Computed values

rhombohedral NaScTe2 in No. 166 by OFR2 -> electron effective mass 0.60 m_e
hexagonal CsAlSi in No. 187 by TASK -> electron effective mass 0.27 m_e
monoclinic Ca2P2O7 in No. 12 by TPSS -> electron effective mass 0.52 m_e
monoclinic P2Te2O7 in No. 12 by r²SCAN+rVV10 -> electron effective mass 0.54 m_e